DFT results

an O2 molecule at an interstitial site in amorphous InGaZnO with an In:Ga:Zn ratio of 1:3:6 (E_F at the conduction band minimum, O2 gas reservoir, average for sites adjoining voids) was studied in DD-PBE0 (remark: a learned potential made the glass; not checked against measurements, and a related check on crystals missed; without dispersion), where its formation energy in charge state 0 equals 0.81 eV, its formation energy in charge state -1 equals -0.39 eV and its formation energy in charge state -2 equals -1.55 eV.
Within rev-vdW-DF2, adsorbed SiClF2 on Ni/Si-terminated NiSi(111) (remark: this method missed its lab check) is found to have a formation energy relative to HF(g), SiH4(g), HCl(g) and H2(g) of -4.28 eV.
Within RPBE//rev-vdW-DF2, Ta(CH3C(CH2)(CH3)N) adsorbed on N-terminated ε-TaN(10-11) (remark: the same calculation in rev-vdW-DF2 missed its lab check) is found to have a formation energy referenced to solid Ta and gas-phase CH4, NH3 and H2 of 3.84 eV.
incorporated water (one molecule, as H2O or two hydroxyls) in amorphous In-Ga-Zn-O with [In]:[Ga]:[Zn] = 4:1:1 (at a site beside a void where it rests at charge 0 as two hydroxyls, with O bonded to Zn at 2.08 Å, In at 2.26 Å, In at 2.26 Å, and O bonded to In at 2.09 Å, In at 2.17 Å, Fermi level at the conduction band minimum, against water vapour) was studied in HSE06 (relaxed in HSE06) (remark: a learned potential made the glass; not checked against measurements, and a related check on crystals missed; without dispersion; one site in one model), where its formation energy in charge state 0 equals -0.78 eV.
an atom of oxygen bound to the silicon-terminated (111) face of CoSi2 already covered with 5.4 SiCl units per square nanometer (supercell area of 1.12 nm²) was studied in optB88-vdW//rev-vdW-DF2 (remark: the same calculation in rev-vdW-DF2 missed its lab check on clean surfaces), where its formation energy with H2O(g) and H2(g) as reference states equals -0.22 eV and its E_ads − E_ads(clean surface), positive if weaker equals 0.02 eV.
Within r2SCAN+rVV10//rev-vdW-DF2, CH3CH2CH2C adsorbed on Ir(211) (remark: the same calculation in rev-vdW-DF2 missed its lab check) is found to have a formation energy with CH4(g) and H2(g) as reference states of 1.96 eV.
the chlorine-on-oxygen substitutional defect in InGaZnO4 (amorphous) (O site originally coordinated by Ga (1.82 Å), Zn (2.01 Å) and In (2.11 Å), E_F at the CBM, referenced to ½Cl2 and ½O2) was studied in HSE06 (relaxed in HSE06) (remark: a learned potential made the glass; not checked against measurements; one site in one model), where its formation energy in charge state +1 equals 1.92 eV.
Al(CH3CH(CH2)CH3)3Cl on Al-terminated Al3Ta(110) was studied in optB88-vdW//rev-vdW-DF2 (remark: the same calculation in rev-vdW-DF2 missed its lab check), where its formation energy referenced to solid Al and gas-phase CH4, HCl and H2 equals 4.32 eV.
Within rev-vdW-DF2, NH on NH-precovered Ru(0001) (precoverage 9.8 nm⁻²) (supercell area of 1.02 nm²) (remark: this method missed its lab check on clean surfaces) is found to have a formation energy with NH3(g) and H2(g) as reference states of 0.26 eV and an E_ads − E_ads(clean surface), positive if weaker of 1.08 eV.
Within r2SCAN+rVV10//rev-vdW-DF2, the CCHCC/Mo(110) adsorption system (remark: the same calculation in rev-vdW-DF2 missed its lab check) is found to have a formation energy with CH4(g) and H2(g) as reference states of 4.14 eV.
Within HSE06 (relaxed in HSE06), O_i defect in amorphous In-Ga-Zn oxide, cation ratio In:Ga:Zn = 1:1:4 (at a site where it rests at charge 0 as a peroxide ion, with O bonded to Zn at 2.00 Å, In at 2.23 Å, and O bonded to Zn at 1.97 Å, Zn at 1.98 Å, Fermi level at the conduction band minimum, against ½O2) (remark: a learned potential made the glass; not checked against measurements, and a related check on crystals missed; one site in one model; includes a lasting rearrangement of the glass; a lower form of another sort isn't counted) is found to have a formation energy in charge state -1 of 0.03 eV.
SiC adspecies on the Si termination of Mo3Si(110) was studied in RPBE//rev-vdW-DF2 (remark: the same calculation in rev-vdW-DF2 missed its lab check), where its reaction energy to form it from the gases CH4, SiH4 and H2 equals 2.01 eV.
Within DD-PBE0, substitutional F on the O site in amorphous In-Ga-O (In:Ga = 3:1) (relative to half a molecule each of F2 and O2, electron chemical potential at the CBM, O site with original nearest neighbours Ga at 1.84, 1.88 Å and In at 2.18 Å) (remark: a learned potential made the glass; not checked against measurements; one site in one model) is found to have a formation energy in charge state +1 of -0.16 eV and a formation energy in charge state -1 of 0.96 eV.
Mo(CH3C(CH2)(CH3)N) adsorbed on Mo/N-terminated β-Mo2N(001) was studied in r2SCAN+rVV10//rev-vdW-DF2 (remark: the same calculation in rev-vdW-DF2 missed its lab check), where its formation energy referenced to solid Mo and gas-phase CH4, NH3 and H2 equals 4.00 eV.
Within optB88-vdW//rev-vdW-DF2, AlH(N(CH3)3) adsorbed on Al-terminated γ-TiAl(110) (remark: the same calculation in rev-vdW-DF2 missed its lab check) is found to have a formation energy referenced to solid Al and gas-phase CH4, NH3 and H2 of 1.22 eV.
the C2H5/TiSi(210) adsorption system (Si-terminated surface, crystal axes chosen so that b < c < a) was studied in rev-vdW-DF2 (remark: this method missed its lab check), where its formation energy with CH4(g) and H2(g) as reference states equals 1.05 eV.
Within HISS, an O vacancy near the interface of a SiO2 layer on the polar faces of GaN (3.6 Å from the Ga-face GaN (0001) interface (interface 1) into the amorphous SiO2, bonded to 2 Si, E_F at the GaN VBM, O2-molecule reservoir) (remark: one site in one model; not checked against measurements) is found to have a defect formation energy in charge state 0 of 6.51 eV.
Within DFT-r2SCAN, a N2 molecule at an interstitial site in amorphous InGaZnO with an In:Ga:Zn ratio of 3:2:1 (adjacent to a void, where the charge 0 state is an N2 molecule with no metal bound to either N, Fermi energy at the conduction band edge, relative to gaseous N2) (remark: a learned potential made the glass; not checked against measurements; without dispersion; one site in one model) is found to have a formation energy in charge state 0 of 0.31 eV.
Ti(CH3)Cp adsorbed on Si-terminated C49-TiSi2(021) (axes a < c < b) was studied in r2SCAN+rVV10//rev-vdW-DF2 (remark: the same calculation in rev-vdW-DF2 missed its lab check), where its formation energy (reference species: Ti(s), CH4(g), H2(g)) equals 4.30 eV.
Within DFT-r2SCAN, the +2 charge state of a peroxide created by self-trapping of holes in a-In-Zn-O (In-to-Zn ratio of 1 to 5) (on atoms within a few Å of an O site at the top of the valence band, originally bonded to Zn at 1.88 Å, Zn at 2.01 Å, Zn at 2.06 Å, Zn at 2.09 Å, Fermi level at the conduction band minimum, against the perfect film) (remark: a learned potential made the glass; not checked against measurements, and a related check on crystals missed; one site in one model; the holes would rather be in the valence band) is found to have a formation energy in charge state +2 of 1.94 eV.
Within DD-PBE0, F on O's site in amorphous Ga-Zn oxide (Ga:Zn = 1:1) (at an O site originally bonded to Ga at 1.91 Å, Zn at 1.98 Å, Zn at 2.00 Å, Zn at 2.02 Å, Fermi level at the conduction band minimum, against ½F2 and ½O2) (remark: a learned potential made the glass; not checked against measurements; one site in one model) is found to have a formation energy in charge state +1 of -0.10 eV and a formation energy in charge state -1 of 0.37 eV.
interstitial F in amorphous Ga-Zn-O with an Ga/Zn atomic ratio of 1/2 (site where it relaxes to a fluoride ion in the -1 charge state, d(F–Zn) = 2.03, 2.04, 2.20 Å, E_F = E_C, μ_F = ½E(F2)) was studied in DD-PBE0 (remark: a learned potential made the glass; not checked against measurements; one site in one model), where its formation energy in charge state -1 equals -4.41 eV.
interstitial F in amorphous In-Ga-O with an In/Ga atomic ratio of 1/1 (mean over 3 sites with 2 In around the defect's anion, Fermi level at the conduction band minimum, against ½F2) was studied in DFT-HSE06 (remark: a learned potential made the glass; not checked against measurements), where its formation energy in charge state -1 equals -3.08 eV.
interstitial H in amorphous Ga-Zn-O with an Ga/Zn atomic ratio of 5/1 (mean over 9 sites with 1 Ga around the site, Fermi level at the conduction band minimum, against ½H2) was studied in DFT-HSE06 (remark: a learned potential made the glass; not checked against measurements), where its formation energy E_form at net charge -1, using only hydride-type structures at net charge -1 equals 0.60 eV.